Computed values

1. MgCdZnO₃ (P3m1, no. 156): PET-MAD-S 1.6 (machine-learned potential) (remark: without LO-TO splitting) maximum zone-center phonon frequency (no LO-TO splitting) 599 cm-1
2. YIrNiP₂ (I4̄m2, no. 119): hybrid DFT (HSE06) density of electronic states g(E) within roughly 0.2 eV on either side of the Fermi level 0.422 states/eV per atom, c11 257.2 GPa, c12 85.58 GPa, c13 150.6 GPa, c33 304.3 GPa, c44 87.75 GPa
3. Ba₃As₂Bi (P6̄2m, no. 189): DFT (r2SCAN) crystal density 5.378 g/cm³, mean NN distance 3.068 Å, a-axis lattice constant 9.039 Å, length of lattice vector c 6.728 Å, average distance from the Bi site to its first coordination shell 2.980 Å
4. Sr4SeS2Te (Pmmm): hybrid DFT (HSE06) E_f -2.2 eV/atom
5. SrCaBr2 (R-3m): MACE-MPA-0 (machine-learned potential) (remark: without LO-TO splitting) maximum zone-center phonon frequency (no LO-TO splitting) 135 cm-1
6. PbLa₂SnO₆ (R3, no. 146): MACE-MPA-0+D3(BJ) (machine-learned potential) volume per atom 16 A^3/atom
7. Li₂HgSiSe₂Te₂ (Fmm2, no. 42), [010], [100] shear strain component = +1.2%: hybrid DFT (HSE06) lowest q = 0 optical phonon frequency ν_opt (minus sign if imaginary) 25.69 cm-1
8. BaSr₂CaS₄ (Cmmm, no. 65): PET-OMAD-S+D3(BJ) (machine-learned potential) compression modulus 55 GPa